Computed values

r2SCAN+rVV10 run on Pb2CdS3 (#11) finished: density = 7.17 g/cm³, energy above competing phases = 29 meV/atom, cohesive energy = 3.47 eV/atom